Calculated properties

r²SCAN run on Pd4SiGe3 in Pm (remark: doubtful: it includes the strain energy of another functional's geometry) finished: formation energy referenced to the Pnma phases of PdSi and PdGe = 4.070 meV atom⁻¹